{"formula": "ZnCdS₂", "sg": "P-4m2", "case": "-1% uniaxial strain parallel to [110]", "xc": "Stillinger-Weber (force field)", "strain energy Es [meV/atom]": 0.529, "uniaxial stress (+ tensile, − compressive) [GPa]": -0.759}